Simulation summary

At the scalar-relativistic CCSD(T) level, an isolated neutral Ar–Xe atom pair (lowest-energy state found, zero impact parameter, as a function of c.m. collision energy) (remark: the same calculation in r2SCAN missed its lab check on noble gases' repulsion below 80 eV) shows a closest-approach distance at 1000 eV of 0.603 Å and a closest-approach distance at 3000 eV of 0.4069 Å.

At the scalar-relativistic MP2 level, an isolated neutral Zn–In atom pair (lowest-energy state found, zero impact parameter, as a function of c.m. collision energy) (remark: not checked against measurements) shows a closest-approach distance at 1 eV of 2.125 Å, a closest-approach distance at 3 eV of 1.916 Å, a closest-approach distance at 10 eV of 1.642 Å, a closest-approach distance at 30 eV of 1.380 Å, a closest-approach distance at 100 eV of 1.111 Å and a closest-approach distance at 300 eV of 0.874 Å.

According to scalar-relativistic MP2, an isolated pair of neutral Mg and Pb atoms (lowest electronic state found, head-on collision, by centre-of-mass energy) (remark: not checked against measurements) has a closest-approach distance at 1000 eV of 0.567 Å and a closest-approach distance at 3000 eV of 0.3919 Å.

At the scalar-relativistic CCSD(T) level, an isolated neutral Zn–Ag atom pair (lowest-energy state found, zero impact parameter, as a function of c.m. collision energy) (remark: not checked against measurements) shows a closest-approach distance at 1 eV of 2.000 Å, a closest-approach distance at 3 eV of 1.832 Å, a closest-approach distance at 10 eV of 1.599 Å, a closest-approach distance at 30 eV of 1.364 Å and a closest-approach distance at 100 eV of 1.103 Å.

According to scalar-relativistic r2SCAN, an isolated neutral Kr–Pd atom pair (lowest-energy state found, zero impact parameter, as a function of c.m. collision energy) (remark: not checked against measurements) has a closest-approach distance at 1 eV of 2.021 Å, a closest-approach distance at 3 eV of 1.861 Å, a closest-approach distance at 10 eV of 1.637 Å, a closest-approach distance at 30 eV of 1.402 Å, a closest-approach distance at 100 eV of 1.134 Å and a closest-approach distance at 300 eV of 0.904 Å.

At the scalar-relativistic ωB97M-V level, an isolated neutral Ne–As atom pair (lowest-energy state found, zero impact parameter, as a function of c.m. collision energy) (remark: not checked against measurements) shows a closest-approach distance at 1000 eV of 0.4351 Å and a closest-approach distance at 3000 eV of 0.2854 Å.

According to scalar-relativistic MP2, an isolated neutral Ru–Ir atom pair (lowest-energy state found, zero impact parameter, as a function of c.m. collision energy) (remark: not checked against measurements; lacks spin-orbit coupling, which matters here) has a closest-approach distance at 30 eV of 1.382 Å and a closest-approach distance at 100 eV of 1.170 Å.

According to scalar-relativistic r2SCAN, an isolated neutral Os–Au atom pair (lowest-energy state found, zero impact parameter, as a function of c.m. collision energy) (remark: not checked against measurements) has a closest-approach distance at 300 eV of 1.016 Å, a closest-approach distance at 1000 eV of 0.780 Å and a closest-approach distance at 3000 eV of 0.590 Å.

At the scalar-relativistic Hartree-Fock level, an isolated pair of neutral B and Sb atoms (lowest electronic state found, head-on collision, by centre-of-mass energy) (remark: not checked against measurements) shows a closest-approach distance at 1000 eV of 0.4033 Å and a closest-approach distance at 3000 eV of 0.2546 Å.

According to scalar-relativistic CCSD(T), an isolated neutral Ar–Sc atom pair (lowest-energy state found, zero impact parameter, as a function of c.m. collision energy) (remark: not checked against measurements) has a closest-approach distance at 1000 eV of 0.4713 Å and a closest-approach distance at 3000 eV of 0.3069 Å.

At the scalar-relativistic LDA level, an isolated pair of neutral Mn and Mo atoms (lowest electronic state found, head-on collision, by centre-of-mass energy) (remark: not checked against measurements) shows a closest-approach distance at 1000 eV of 0.592 Å and a closest-approach distance at 3000 eV of 0.4112 Å.

According to scalar-relativistic CCSD(T), an isolated neutral Fe–Ta atom pair (lowest-energy state found, zero impact parameter, as a function of c.m. collision energy) (remark: not checked against measurements; lacks spin-orbit coupling, which matters here; less sure, as one determinant describes the pair poorly) has a closest-approach distance at 1 eV of 1.594 Å and a closest-approach distance at 3 eV of 1.525 Å.

According to scalar-relativistic ωB97M-V, an isolated pair of neutral B and Cs atoms (lowest electronic state found, head-on collision, by centre-of-mass energy) (remark: not checked against measurements; the basis may hold a barely bound electron too tightly) has a closest-approach distance at 1000 eV of 0.4158 Å.

At the scalar-relativistic MP2 level, an isolated neutral Tc–Pt atom pair (lowest-energy state found, zero impact parameter, as a function of c.m. collision energy) (remark: not checked against measurements; lacks spin-orbit coupling, which matters here; far from CCSD(T), as second order isn't enough) shows a closest-approach distance at 1 eV of 1.797 Å, a closest-approach distance at 3 eV of 1.730 Å and a closest-approach distance at 10 eV of 1.588 Å.

At the scalar-relativistic PBE0 level, an isolated pair of neutral Mg and Sc atoms (lowest electronic state found, head-on collision, by centre-of-mass energy) (remark: not checked against measurements) shows a closest-approach distance at 1000 eV of 0.4187 Å and a closest-approach distance at 3000 eV of 0.2595 Å.

According to scalar-relativistic Hartree-Fock, an isolated neutral Cd–Au atom pair (lowest-energy state found, zero impact parameter, as a function of c.m. collision energy) (remark: not checked against measurements) has a closest-approach distance at 1000 eV of 0.755 Å and a closest-approach distance at 3000 eV of 0.555 Å.

According to scalar-relativistic LDA, an isolated neutral H–Cr atom pair (lowest-energy state found, zero impact parameter, as a function of c.m. collision energy) (remark: not checked against measurements) has a closest-approach distance at 1 eV of 1.084 Å, a closest-approach distance at 3 eV of 1.000 Å, a closest-approach distance at 10 eV of 0.833 Å, a closest-approach distance at 30 eV of 0.635 Å, a closest-approach distance at 100 eV of 0.4336 Å and a closest-approach distance at 300 eV of 0.2816 Å.

At the scalar-relativistic MP2 level, an isolated pair of neutral C and Cl atoms (lowest electronic state found, head-on collision, by centre-of-mass energy) (remark: not checked against measurements) shows a closest-approach distance at 1000 eV of 0.3079 Å and a closest-approach distance at 3000 eV of 0.1786 Å.

At the scalar-relativistic MP2 level, the Si + Si system (two neutral atoms in free space) (lowest-energy state found, zero impact parameter, as a function of c.m. collision energy) (remark: not checked against measurements) shows a closest-approach distance at 1000 eV of 0.392 Å and a closest-approach distance at 3000 eV of 0.2386 Å.

According to scalar-relativistic ωB97M-V, an isolated pair of neutral P and Ni atoms (lowest electronic state found, head-on collision, by centre-of-mass energy) (remark: not checked against measurements) has a closest-approach distance at 1000 eV of 0.4658 Å and a closest-approach distance at 3000 eV of 0.3117 Å.

According to scalar-relativistic PBE0, an isolated neutral Be–Sb atom pair (lowest-energy state found, zero impact parameter, as a function of c.m. collision energy) (remark: not checked against measurements) has a closest-approach distance at 1000 eV of 0.3717 Å and a closest-approach distance at 3000 eV of 0.2317 Å.

According to scalar-relativistic LDA, an isolated pair of neutral Li and Cd atoms (lowest electronic state found, head-on collision, by centre-of-mass energy) (remark: not checked against measurements) has a closest-approach distance at 1000 eV of 0.3277 Å and a closest-approach distance at 3000 eV of 0.1951 Å.

At the scalar-relativistic PBE0 level, an isolated pair of neutral He atoms (lowest electronic state found, head-on collision, by centre-of-mass energy) (remark: the same calculation in r2SCAN missed its lab check on noble gases' repulsion below 80 eV) shows a closest-approach distance at 1 eV of 1.332 Å, a closest-approach distance at 3 eV of 1.066 Å, a closest-approach distance at 10 eV of 0.762 Å, a closest-approach distance at 30 eV of 0.4732 Å, a closest-approach distance at 100 eV of 0.2315 Å and a closest-approach distance at 300 eV of 0.1156 Å.

At the scalar-relativistic r2SCAN level, an isolated neutral Ti–Nb atom pair (lowest-energy state found, zero impact parameter, as a function of c.m. collision energy) (remark: not checked against measurements; r2SCAN's free Ti atom has a configuration that isn't the lowest in CCSD(T)) shows a closest-approach distance at 1 eV of 1.603 Å, a closest-approach distance at 3 eV of 1.543 Å, a closest-approach distance at 10 eV of 1.416 Å, a closest-approach distance at 30 eV of 1.245 Å, a closest-approach distance at 100 eV of 1.016 Å and a closest-approach distance at 300 eV of 0.802 Å.